Simulation summary

Calculations on ScPbCsF6 (P312, no. 149) with r²SCAN yield an average QTAIM charge of Cs of 0.95 e, an average QTAIM charge of Pb of 1.61 e, an average QTAIM charge of Sc of 2.24 e and an average QTAIM charge of F of -0.80 e.

With r2SCAN+rVV10, we obtain for Sb2TeS2 (R-3m, no. 166) an average QTAIM charge of Sb of 1.03 e, an average QTAIM charge of Te of -0.54 e and an average QTAIM charge of S of -0.76 e.

Calculations on WYN2 (Pnma, no. 62) with r²SCAN yield an average QTAIM charge of Y of 1.96 e, an average QTAIM charge of W of 1.42 e and an average QTAIM charge of N of -1.69 e.

With r²SCAN, we obtain for Sc6PS3 (P21/m, no. 11) an average QTAIM charge of Sc of 1.26 e, an average QTAIM charge of P of -2.15 e and an average QTAIM charge of S of -1.81 e.

With r2SCAN+U, we obtain for WK3F8 (Cmc21, no. 36) an average QTAIM charge of K of 0.90 e, an average QTAIM charge of W of 3.18 e and an average QTAIM charge of F of -0.74 e.

Calculations on Al3Cu4Mg2 (Cmce, no. 64) with r²SCAN yield an average QTAIM charge of Mg of 1.58 e, an average QTAIM charge of Cu of -1.64 e and an average QTAIM charge of Al of 1.14 e.

Calculations on Pt5Rh5Mo2 (C2/m, no. 12) with r²SCAN yield an average QTAIM charge of Mo of 1.19 e, an average QTAIM charge of Rh of -0.08 e and an average QTAIM charge of Pt of -0.40 e.

Calculations on NaBa4Al2B8O18Cl3 (P42nm) with r²SCAN yield an average QTAIM charge of Na of 0.90 e, an average QTAIM charge of Ba of 1.67 e, an average QTAIM charge of Al of 2.58 e, an average QTAIM charge of B of 2.42 e, an average QTAIM charge of O of -1.65 e and an average QTAIM charge of Cl of -0.82 e.

With r2SCAN+rVV10, we obtain for Cs4PoSe (P4/mmm, no. 123) an average QTAIM charge of Cs of 0.73 e, an average QTAIM charge of Po of -1.42 e and an average QTAIM charge of Se of -1.50 e.

Calculations on C17H15BrO (P21) with r2SCAN+rVV10 yield an average QTAIM charge of C of 0.00 e, an average QTAIM charge of H of 0.08 e, an average QTAIM charge of O of -1.21 e and an average QTAIM charge of Br of -0.10 e.

With r²SCAN, we obtain for CaAu6Ge2 (P4/mmm) an average QTAIM charge of Ca of 1.48 e, an average QTAIM charge of Au of -0.30 e and an average QTAIM charge of Ge of 0.14 e.

With r²SCAN, we obtain for GaPtZrSc (Amm2, no. 38) an average QTAIM charge of Sc of 1.63 e, an average QTAIM charge of Zr of 1.50 e, an average QTAIM charge of Pt of -2.00 e and an average QTAIM charge of Ga of -1.13 e.

With r2SCAN+rVV10, we obtain for ScZrTe3 (C2/m) an average QTAIM charge of Sc of 1.62 e, an average QTAIM charge of Zr of 1.69 e and an average QTAIM charge of Te of -1.10 e.

With r²SCAN, we obtain for SnPt2SrSb (P21/m, no. 11) an average QTAIM charge of Sr of 1.46 e, an average QTAIM charge of Pt of -1.16 e, an average QTAIM charge of Sn of 0.59 e and an average QTAIM charge of Sb of 0.27 e.

Calculations on Pu2Rb2Br7 (Cmmm, no. 65) with r2SCAN+U yield an average QTAIM charge of Rb of 0.86 e, an average QTAIM charge of Pu of 1.77 e and an average QTAIM charge of Br of -0.75 e.

With r2SCAN+U, we obtain for NiTi2O5 (C2/c) an average QTAIM charge of Ni of 1.37 e, an average QTAIM charge of Ti of 2.37 e and an average QTAIM charge of O of -1.22 e.

Calculations on V6CrSi (Amm2) with r²SCAN yield an average QTAIM charge of V of 0.31 e, an average QTAIM charge of Cr of -0.46 e and an average QTAIM charge of Si of -1.40 e.

Calculations on SrPuO8Te2 (C2/m, no. 12) with r2SCAN+rVV10 yield an average QTAIM charge of Sr of 1.69 e, an average QTAIM charge of Pu of 2.74 e, an average QTAIM charge of Te of 2.37 e and an average QTAIM charge of O of -1.14 e.

Calculations on Bi2Sn (C2/m, no. 12) with r2SCAN+rVV10 yield an average QTAIM charge of Sn of 0.11 e and an average QTAIM charge of Bi of -0.06 e.

With r²SCAN, we obtain for Ni4ScB (P6/mmm, no. 191) an average QTAIM charge of Sc of 1.66 e, an average QTAIM charge of Ni of -0.34 e and an average QTAIM charge of B of -0.28 e.

With r²SCAN, we obtain for Pd5Ba (P6/mmm, no. 191) an average QTAIM charge of Ba of 1.31 e and an average QTAIM charge of Pd of -0.26 e.

With r²SCAN, we obtain for AlTl2LiF6 (Fm-3m, no. 225) an average QTAIM charge of Li of 0.94 e, an average QTAIM charge of Tl of 0.88 e, an average QTAIM charge of Al of 2.63 e and an average QTAIM charge of F of -0.89 e.

With r²SCAN, we obtain for GaNa5Ge2 (P21/m, no. 11) an average QTAIM charge of Na of 0.78 e, an average QTAIM charge of Ga of -0.55 e and an average QTAIM charge of Ge of -1.67 e.

Calculations on Zn3BeO4 (Pmn21) with r²SCAN yield an average QTAIM charge of Zn of 1.28 e, an average QTAIM charge of Be of 1.76 e and an average QTAIM charge of O of -1.40 e.

With r²SCAN, we obtain for Mn3Ni2RhAs3 (Amm2) an average QTAIM charge of Mn of 0.93 e, an average QTAIM charge of Ni of -0.04 e, an average QTAIM charge of Rh of -0.50 e and an average QTAIM charge of As of -0.74 e.

Calculations on Na6(PO4)2·H2O (C2/c, no. 15) with r²SCAN yield an average QTAIM charge of Na of 0.89 e, an average QTAIM charge of H of 0.63 e, an average QTAIM charge of P of 3.84 e and an average QTAIM charge of O of -1.59 e.

Calculations on C10H10N4O2 (C2/c, no. 15) with r2SCAN+rVV10 yield an average QTAIM charge of C of 0.64 e, an average QTAIM charge of H of 0.11 e, an average QTAIM charge of O of -1.21 e and an average QTAIM charge of N of -1.27 e.

With r²SCAN, we obtain for IrCoHf2Sb2 (Pm, no. 6) an average QTAIM charge of Hf of 1.66 e, an average QTAIM charge of Co of -0.98 e, an average QTAIM charge of Ir of -1.77 e and an average QTAIM charge of Sb of -0.29 e.

Calculations on Ba2RhO4 (I41/acd) with r²SCAN yield an average QTAIM charge of Ba of 1.55 e, an average QTAIM charge of Rh of 1.57 e and an average QTAIM charge of O of -1.17 e.

With r²SCAN, we obtain for ZnIr3Fe2 (P4/mmm, no. 123) an average QTAIM charge of Fe of 0.87 e, an average QTAIM charge of Ir of -0.77 e and an average QTAIM charge of Zn of 0.57 e.

With r²SCAN, we obtain for Au5Ag2Pd5 (C2/m, no. 12) an average QTAIM charge of Pd of 0.01 e, an average QTAIM charge of Ag of 0.23 e and an average QTAIM charge of Au of -0.11 e.

With r2SCAN+rVV10, we obtain for La8GeSe4S3 (R-3m, no. 166) an average QTAIM charge of La of 1.57 e, an average QTAIM charge of Ge of -1.94 e, an average QTAIM charge of Se of -1.46 e and an average QTAIM charge of S of -1.59 e.